Ca2SbH [P4/nmm] was studied in r2SCAN+rVV10, where its G-modulus equals 35 GPa and its Young's modulus (Y) equals 84 GPa.

Within r²SCAN, MnNiAs [Pnma] is found to have a net magnetic moment μ of 1.33 μB/atom.